When ordered Hf0.6Zr0.4S2 (C2/m) is calculated with MACE-MPA-0+D3(BJ) (machine-learned potential), the B0 is 47 GPa.